orthorhombic CuC2N3 (copper(I) dicyanamide) (space group Cmcm, orthorhombic), +2.4% shear strain between [001] and [100] / rev-vdW-DF2 / strong optical absorption onset E_onset at 10 μm⁻¹ 2.616 eV / reflectivity R(λ = 589 nm) 19.25 % / optical constant n at 589 nm 2.564 / k (589 nm) 0.000 / optical constant n at 193 nm 1.504 / k (193 nm) 1.274
orthorhombic Cu2CdSiS4 (space group Pmn2_1, orthorhombic) / hybrid DFT (HSE06) / strong optical absorption onset E_onset at 10 μm⁻¹ 3.990 eV / reflectivity R(λ = 589 nm) 18.22 % / optical constant n at 589 nm 2.490 / k (589 nm) 0.000 / optical constant n at 193 nm 2.576 / k (193 nm) 1.433
CO2 (space group P42/mnm), at 2 GPa / HSE06+D3 / strong optical absorption onset E_onset at 10 μm⁻¹ 9.851 eV / reflectivity R(λ = 589 nm) 4.108 % / optical constant n at 589 nm 1.508 / k (589 nm) 0.000 / optical constant n at 193 nm 1.638 / k (193 nm) 0.000 [experiment: CO2 (solid, Pa-3) at ambient pressure: refractive index 1.41 (at 589 nm)]
orthorhombic SrPbHf2O6 (space group Imm2, orthorhombic), +1.5% biaxial strain in the (100) plane, other dimensions held / hybrid DFT (HSE06) / strong optical absorption onset E_onset at 10 μm⁻¹ 5.190 eV / reflectivity R(λ = 589 nm) 12.75 % / optical constant n at 589 nm 2.111 / k (589 nm) 0.000 / optical constant n at 193 nm 2.905 / k (193 nm) 1.010
monoclinic HfPtSSe3 (space group Cm, monoclinic) / LAK / strong optical absorption onset E_onset at 10 μm⁻¹ 1.622 eV / reflectivity R(λ = 589 nm) 38.57 % / optical constant n at 589 nm 3.848 / k (589 nm) 1.247 / optical constant n at 193 nm 1.944 / k (193 nm) 1.866
tetragonal MgSnS2 (space group P4/nmm, tetragonal), on the lattice of MgSnSe2 / DFT (r2SCAN) (remark: doubtful) / strong optical absorption onset E_onset at 10 μm⁻¹ 1.746 eV / k (589 nm) 0.973
monoclinic In2F3 (space group C2/m, monoclinic) / hybrid DFT (HSE06) / strong optical absorption onset E_onset at 10 μm⁻¹ 2.924 eV / reflectivity R(λ = 589 nm) 14.47 % / optical constant n at 589 nm 2.228 / k (589 nm) 0.000 / optical constant n at 193 nm 1.012 / k (193 nm) 0.918
trigonal SrPbMgH6 (space group P3m1, trigonal), +1.2% shear strain between [0001] and [1-100] / DFT-PBEsol / strong optical absorption onset E_onset at 10 μm⁻¹ 2.602 eV / reflectivity R(λ = 589 nm) 31.82 % / optical constant n at 589 nm 3.585 / k (589 nm) 0.106 / optical constant n at 193 nm 1.476 / k (193 nm) 1.778
tetragonal BaSb2Nb2O9 (space group I4/mmm, tetragonal) / r²SCAN+D3(BJ) / strong optical absorption onset E_onset at 10 μm⁻¹ 3.444 eV / reflectivity R(λ = 589 nm) 21.19 % / optical constant n at 589 nm 2.706 / k (589 nm) 0.001 / optical constant n at 193 nm 1.808 / k (193 nm) 1.885
magnesium metasilicate post-perovskite / hybrid DFT (HSE06) / strong optical absorption onset E_onset at 10 μm⁻¹ 8.216 eV / reflectivity R(λ = 589 nm) 6.988 % / optical constant n at 589 nm 1.719 / k (589 nm) 0.000 / optical constant n at 193 nm 1.861 / k (193 nm) 0.000 [experiment: MgSiO3 (phase not stated): refractive index 1.65 (at 589 nm)]
monoclinic BaSr4SnS6 (space group C2/m, monoclinic) / DFT-PBEsol / strong optical absorption onset E_onset at 10 μm⁻¹ 2.921 eV / reflectivity R(λ = 589 nm) 23.28 % / optical constant n at 589 nm 2.865 / k (589 nm) 0.013 / optical constant n at 193 nm 1.886 / k (193 nm) 1.518
orthorhombic AgZn2GaO4 (space group Aem2, orthorhombic) / MVS / strong optical absorption onset E_onset at 10 μm⁻¹ 3.042 eV / reflectivity R(λ = 589 nm) 12.52 % / optical constant n at 589 nm 2.046 / k (589 nm) 0.279 / optical constant n at 193 nm 2.009 / k (193 nm) 0.554
orthorhombic Rb3ReO4 (space group Imm2, orthorhombic), -1.2% uniaxial strain along [001] / hybrid DFT (HSE06) / strong optical absorption onset E_onset at 10 μm⁻¹ 4.232 eV / reflectivity R(λ = 589 nm) 9.335 % / optical constant n at 589 nm 1.880 / k (589 nm) 0.000 / optical constant n at 193 nm 2.328 / k (193 nm) 0.380
Mg3TeSe2 (space group Immm) / DD-RSH-CAM / strong optical absorption onset E_onset at 10 μm⁻¹ 3.918 eV / reflectivity R(λ = 589 nm) 20.84 % / optical constant n at 589 nm 2.680 / k (589 nm) 0.011 / optical constant n at 193 nm 2.351 / k (193 nm) 1.997
SrBi2S4 (space group Cmcm) / PBE0 / strong optical absorption onset E_onset at 10 μm⁻¹ 3.026 eV / reflectivity R(λ = 589 nm) 29.37 % / optical constant n at 589 nm 3.366 / k (589 nm) 0.009 / optical constant n at 193 nm 1.223 / k (193 nm) 2.038
rhombohedral Sc2PbZrO6 (space group R3, rhombohedral) / DFT (r2SCAN) / strong optical absorption onset E_onset at 10 μm⁻¹ 4.086 eV / reflectivity R(λ = 589 nm) 16.09 % / optical constant n at 589 nm 2.340 / k (589 nm) 0.000 / optical constant n at 193 nm 2.805 / k (193 nm) 1.616
monoclinic As4Se2S3 (space group C2/c, monoclinic) / HSE06+D3(BJ) / strong optical absorption onset E_onset at 10 μm⁻¹ 2.232 eV / reflectivity R(λ = 589 nm) 32.19 % / optical constant n at 589 nm 3.612 / optical constant n at 193 nm 2.068 / k (193 nm) 1.823
rhombohedral MgB2GeO6 (space group R-3, rhombohedral), at 8 GPa / hybrid DFT (HSE06) / strong optical absorption onset E_onset at 10 μm⁻¹ 8.259 eV / reflectivity R(λ = 589 nm) 6.732 % / optical constant n at 589 nm 1.701 / k (589 nm) 0.000 / optical constant n at 193 nm 1.865 / k (193 nm) 0.000
monoclinic ordered In0.375Ga0.5Al0.125As (space group Pm, monoclinic) / evGW0@r²SCAN / strong optical absorption onset E_onset at 10 μm⁻¹ 2.591 eV / reflectivity R(λ = 589 nm) 31.58 % / optical constant n at 589 nm 3.554 / k (589 nm) 0.198 / optical constant n at 193 nm 1.736 / k (193 nm) 2.908
rhombohedral RbIF6 (space group R-3m, rhombohedral) / DFT (r2SCAN) / strong optical absorption onset E_onset at 10 μm⁻¹ 4.226 eV / reflectivity R(λ = 589 nm) 6.722 % / optical constant n at 589 nm 1.700 / k (589 nm) 0.000 / optical constant n at 193 nm 1.597 / k (193 nm) 0.000
monoclinic Mg2PbZnTe4 (space group Pm, monoclinic), +1% uniaxial strain along [100] / hybrid DFT (HSE06) / strong optical absorption onset E_onset at 10 μm⁻¹ 2.497 eV / reflectivity R(λ = 589 nm) 27.85 % / optical constant n at 589 nm 3.235 / k (589 nm) 0.025 / optical constant n at 193 nm 1.685 / k (193 nm) 2.151
monoclinic BaGeAs2O8 (space group C2/m, monoclinic), -0.8% biaxial strain in the (001) plane / hybrid DFT (HSE06) / strong optical absorption onset E_onset at 10 μm⁻¹ 6.438 eV / reflectivity R(λ = 589 nm) 7.488 % / optical constant n at 589 nm 1.754 / k (589 nm) 0.000 / optical constant n at 193 nm 2.105 / k (193 nm) 0.149
Ge2TeS3 (space group C2), -1% uniaxial strain along [010] / DFT (r2SCAN) / strong optical absorption onset E_onset at 10 μm⁻¹ 2.470 eV / reflectivity R(λ = 589 nm) 26.13 % / optical constant n at 589 nm 3.091 / k (589 nm) 0.021 / optical constant n at 193 nm 1.978 / k (193 nm) 1.558
rhombohedral Ba3ZnSe4 (space group R-3c, rhombohedral), +1.6% uniaxial strain along [0001] / DFT (r2SCAN) / strong optical absorption onset E_onset at 10 μm⁻¹ 3.361 eV / reflectivity R(λ = 589 nm) 18.47 % / optical constant n at 589 nm 2.507 / k (589 nm) 0.001 / optical constant n at 193 nm 2.038 / k (193 nm) 2.010
rhombohedral PtN2O2 (space group R-3m, rhombohedral), -1.2% uniaxial strain along [1-100] / rev-vdW-DF2 / strong optical absorption onset E_onset at 10 μm⁻¹ 2.212 eV / reflectivity R(λ = 589 nm) 27.34 % / optical constant n at 589 nm 3.183 / k (589 nm) 0.160 / optical constant n at 193 nm 1.480 / k (193 nm) 0.990
trigonal Sr2SeI2 (space group P-3m1, trigonal) / DFT (LDA) / strong optical absorption onset E_onset at 10 μm⁻¹ 3.374 eV / reflectivity R(λ = 589 nm) 16.01 % / optical constant n at 589 nm 2.334 / k (589 nm) 0.000 / optical constant n at 193 nm 2.063 / k (193 nm) 1.523
CdHg2Zn3Se6 (space group Pmm2) / GW (G0W0 from r²SCAN) / strong optical absorption onset E_onset at 10 μm⁻¹ 2.553 eV / reflectivity R(λ = 589 nm) 22.83 % / optical constant n at 589 nm 2.797 / k (589 nm) 0.284 / optical constant n at 193 nm 2.186 / k (193 nm) 2.112
cubic SiCl4 (silicon tetrachloride) (space group I-43m, cubic) / TASK / strong optical absorption onset E_onset at 10 μm⁻¹ 8.839 eV / reflectivity R(λ = 589 nm) 3.630 % / optical constant n at 589 nm 1.471 / k (589 nm) 0.000 / optical constant n at 193 nm 1.608 / k (193 nm) 0.000
trigonal Sc2ZnGeO5 (space group P3m1, trigonal) / hybrid DFT (HSE06) / strong optical absorption onset E_onset at 10 μm⁻¹ 3.651 eV / reflectivity R(λ = 589 nm) 16.69 % / optical constant n at 589 nm 2.381 / k (589 nm) 0.000 / optical constant n at 193 nm 2.633 / k (193 nm) 1.159
orthorhombic-II hafnium oxide, -1% uniaxial strain along [010] / DFT (r2SCAN) / strong optical absorption onset E_onset at 10 μm⁻¹ 5.723 eV / reflectivity R(λ = 589 nm) 15.81 % / optical constant n at 589 nm 2.320 / k (589 nm) 0.000 / optical constant n at 193 nm 3.243 / k (193 nm) 0.509 [experiment: unstrained HfO2 (phase not stated): refractive index 2.122 (at 589 nm)]
orthorhombic Tl2LiAgBr2Cl2 (space group Pmm2, orthorhombic), on the lattice of Cs2LiAgBr2Cl2 / hybrid DFT (HSE06) / strong optical absorption onset E_onset at 10 μm⁻¹ 4.086 eV / reflectivity R(λ = 589 nm) 11.87 % / optical constant n at 589 nm 2.051 / k (589 nm) 0.000 / optical constant n at 193 nm 2.341 / k (193 nm) 1.507
rhombohedral Ag2HfSO6 (space group R3, rhombohedral) / r²SCANh / strong optical absorption onset E_onset at 10 μm⁻¹ 4.041 eV / reflectivity R(λ = 589 nm) 12.82 % / optical constant n at 589 nm 2.115 / k (589 nm) 0.011 / optical constant n at 193 nm 2.154 / k (193 nm) 0.625